Simulation summary

C2H2 adsorbed on bare Ru(0001) (coverage 0.99 per nm², intact) was studied in r²SCAN+rVV10 (remark: some Bader basins are ill defined), where its Bader charge on the adsorbate (net, positive for electron loss) equals -0.71 e.